Calculated properties

r2SCAN-D4//ωB97X-D3(BJ) gives the gas-phase dissociative ionization e⁻ + Ru(cod) → Ru⁺ + cod + 2 e⁻ (cod: 1,5-cyclooctadiene) (remark: not checked against measurements; an atom's spin-orbit lowering may be too small) a thermochemical threshold energy at 0 K of 10.81 eV. PBE0-D3(BJ)//ωB97X-D3(BJ) predicts that the gas-phase dissociative electron attachment e⁻ + C2F5CH=CH2 → C2F5⁻ + C2H3 (parent molecule: 3,3,4,4,4-pentafluoro-1-butene) (remark: not checked against measurements) has a thermochemical threshold energy at 0 K of 2.72 eV. ωB97M-V//ωB97X-D3(BJ) predicts that the gas-phase dissociative ionization e⁻ + Ta(NtBu)H3 → Ta(NtBu)H2⁺ + H + 2 e⁻ (remark: not checked against measurements) has a thermochemical threshold energy at 0 K of 10.41 eV. ωB97M-V//ωB97X-D3(BJ) predicts that H⁻ production by DEA to gas-phase SiH3(NH2) with SiH2(NH2) as the neutral fragment (remark: not checked against measurements) has a thermochemical threshold energy at 0 K of 3.10 eV. ωB97M-V//ωB97X-D3(BJ) gives the gas-phase dissociative electron attachment e⁻ + RhCl2 → RhCl + Cl⁻ (remark: not checked against measurements) a thermochemical threshold energy at 0 K of -0.52 eV. B2GP-PLYP-D3(BJ)//ωB97X-D3(BJ) gives the gas-phase dissociative ionization e⁻ + SiMe3(iBu) → SiMe3⁺ + iBu + 2 e⁻ (remark: not checked against measurements) a thermochemical threshold energy at 0 K of 9.88 eV. r2SCAN-D4//ωB97X-D3(BJ) gives the gas-phase dissociative ionization e⁻ + Zr(OMe)3 → Zr(OMe)2⁺ + OCH3 + 2 e⁻ (remark: not checked against measurements) a thermochemical threshold energy at 0 K of 10.68 eV. B2GP-PLYP-D3(BJ)//ωB97X-D3(BJ) predicts that Cl⁻ production by DEA to gas-phase IrOCl4 with IrOCl3 as the neutral fragment (remark: not checked against measurements) has a thermochemical threshold energy at 0 K of -2.22 eV. ωB97M-V//ωB97X-D3(BJ) gives the gas-phase dissociative electron attachment e⁻ + Ti(OEt)4 → Ti(OEt)3⁻ + OEt (remark: not checked against measurements; a structure keeps a stray imaginary mode) a thermochemical threshold energy at 0 K of 3.73 eV. ωB97M-V//ωB97X-D3(BJ) predicts that the gas-phase dissociative electron attachment e⁻ + MoMeCl3 → MoCl3 + CH3⁻ (remark: not checked against measurements) has a thermochemical threshold energy at 0 K of 2.17 eV. CCSD(T)//ωB97X-D3(BJ) gives the Cl-loss channel forming GaBr⁻ in DEA to gaseous GaClBr (remark: not checked against measurements) a thermochemical threshold energy at 0 K of 1.70 eV. r2SCAN-D4//ωB97X-D3(BJ) gives the gas-phase dissociative electron attachment e⁻ + TaCl3(OiPr) → TaCl3 + OiPr⁻ (remark: not checked against measurements; a ground state's spin is unsure) a thermochemical threshold energy at 0 K of 2.90 eV. PBE0-D3(BJ)//ωB97X-D3(BJ) predicts that the F-loss channel forming WF2(OH)⁻ in DEA to gaseous WF3(OH) (remark: not checked against measurements) has a thermochemical threshold energy at 0 K of 4.32 eV. CCSD(T)//ωB97X-D3(BJ) predicts that the gas-phase ion-pair formation e⁻ + ClO3 → ClO2⁺ + O⁻ + e⁻ (remark: not checked against measurements) has a thermochemical threshold energy at 0 K of 10.45 eV. PBE0-D3(BJ)//ωB97X-D3(BJ) gives the gas-phase ion-pair formation e⁻ + Hf(NMe2)3(NEtMe) → Hf(NMe2)2(NEtMe)⁺ + NMe2⁻ + e⁻ (remark: not checked against measurements) a thermochemical threshold energy at 0 K of 8.77 eV. ωB97M-V//ωB97X-D3(BJ) predicts that H⁻ formation from CH3CF=CH2 by gas-phase DEA with CH3CFCH as the neutral co-product (parent molecule: 2-fluoropropene) (remark: not checked against measurements) has a thermochemical threshold energy at 0 K of 4.16 eV.